Computed values

CdGeTeO6 (P312) was studied in BEEF-vdW, where its ΔE$_f$ equals -1.31 eV/atom. Within r2SCAN+rVV10, Fe2AlB2 (Cmmm) (remark: doubtful: it includes the strain energy of another functional's geometry) is found to have a ΔE$_f$ of -0.33 eV/atom.